First-principles data

When ZrMoRu$_{2}$As$_{2}$ in No. 31 is calculated with GGA-PBEsol, the density is 9.79 g/cm³ and the states at Fermi level is 0.65 per eV per atom.
When a cubic (3C) C drift region of thickness 10 µm and dopant density 7 × 10^15 cm^-3 is calculated with Band-to-band tunnelling model with HSE06 gap and PBE momentum matrix elements (remark: an upper limit), the log10 of the tunnelling current at breakdown is -20 A/cm².
When the (010) surface of BaNiN in Pbcm is calculated with r²SCAN, the surface energy is 0.76 J/m2.
We ran r²SCAN on NdNiGa$_{2}$ in No. 65 and found that its density is 7.54 g/cm³, its energy above competing phases is -21 meV/atom and its states at Fermi level is 0.55 per eV per atom.